PET-MAD (a learned potential) gives the H hop along Si²⁺-O-Si²⁺ at SiO₂/Si(001) (interface model A, across site 14, ∠Si-O-Si = 142°, ε = +1.0%) a formation energy with the atom's chemical potential taken in crystalline Si of -0.4 eV.

MP2 (Psi4) gives the formation of H₃Si–SiHCl–SiH₂Cl from SiHCl and H₃Si–SiH₂Cl by insertion a ΔE‡ for insertion of 2.59 kJ mol⁻¹.

HSE06 (VASP, on relaxed structures, mesh: 1, repeats: 2x1x1) predicts that F migration along O-Si⁴⁺-O in a-SiO₂ (charge state -1, model E, site 33, Si-O-Si angles 121° and 164°) has an activation barrier E_a for the diffusion jump of 1.82 eV.

r2SCAN (our DFT code, free layers: 2, k points: 12, layers: 4) gives O* on strained Re(0001) (ε = +1%) an energy of adsorption of oxygen at 1/4 ML surface coverage of -3.91 eV.

RPA (VASP, free layers: 2, k points: 12, layers: 4) gives O_ads on Pt(111) covered with one monolayer of Pd an energy of adsorption of oxygen at 1/4 ML surface coverage of -1.25 eV and an oxygen adsorption energy for the coverage step from 1/4 to 1/2 ML of -0.66 eV.

r2SCAN (our DFT code, on VASP's structure, force limit: 0.01) predicts that S for Si in plane 1 (site 2, with 2 Ti and 3 Si as neighbours) at a contact of amorphous Ti0.50Si0.50 on Si, sample 13 has a segregation energy relative to the bulk of -1.56 eV and a shift in the Schottky barrier for electrons of -0.180 eV.

HSE06 predicts that Si hopping along Si⁰-Si²⁺-O at a Si(110)/SiO2 interface, model G (entry 40: Si-Si 2.35 Å, Si-O-Si 145°) at -3.0% strain has a formation energy with the atom's chemical potential taken in crystalline Si of 2.69 eV.

HSE06 (VASP, free layers: 2, k points: 12, layers: 4) gives O on 2 ML Cu/Ni(111) under +3% strain an energy of adsorption of additional oxygen from 1/2 up to 1 monolayer coverage of 1.82 eV.

HSE06 (VASP, unrelaxed) gives the P_Si impurity at film site 8 in wide sample 4 of the Si/a-Ti₀.₅₀Si₀.₅₀ interface (local coordination 4 Ti + 5 Si) a segregation energy relative to the bulk of -0.35 eV and a shift in the Schottky barrier for electrons of 0.006 eV.

r²SCAN gives the As-doped a-Ti₀.₅₀Si₀.₅₀/Si contact (sample 14, dopant on Si site 4 in plane 3, with 4 Si neighbors) a dopant-induced volume change ΔV of 4.54 Å³, an energy remaining after the dopant is removed of 0.00042 eV and an absolute residual volume change after dopant removal of 0.12 Å³.

HSE06 (VASP) gives atomic oxygen on a Fe monolayer on Co/Fe(110) at a strain of +3% an energy of adsorption of oxygen at 1/4 ML surface coverage of -3.78 eV and a change in surface work function upon adsorption of 1/4 ML of 0.40 eV.

HSE06 + SOC gives substitutional P on Si site 1 (3 Ge and 1 Si neighbors) in layer 4 of the a-Ti₀.₅₀(Si,Ge)0.50/Si₀.₅Ge₀.₅ interface (sample 7) a segregation energy relative to the bulk of -0.58 eV and a shift in the Schottky barrier for electrons of -1.21 eV.

HSE06 gives a single As hop via Si⁰-Si²⁺-O (Si(001)/SiO₂ interface, model A, entry #30, r(Si-Si) = 2.39 Å, θ(Si-O-Si) = 141°) an activation barrier E_a for the diffusion jump of 0.63 eV.

r2SCAN (our DFT code, on a learned potential's structure, mesh ang: 28, transmission mesh ang: 130) gives a Σ17(410) GB in Cu with C occupying interstitial position 3 a GB resistance-area product (RA) of 0.519 fΩ m².

r2SCAN (VASP, free layers: 3, k points: 12, layers: 6) predicts that O_ads on Ir(111) covered with one monolayer of Tc has an energy of adsorption of oxygen at 1/4 ML surface coverage of -3.93 eV, an oxygen adsorption energy for the coverage step from 1/4 to 1/2 ML of -3.58 eV and an energy of adsorption of additional oxygen from 1/2 up to 1 monolayer coverage of -3.21 eV.

LDA (CP2K, on a learned potential's structure) gives a Σ27(115) grain boundary in Cu with a vacancy at the loose site a GB resistance-area product (RA) of 0.409 fΩ m².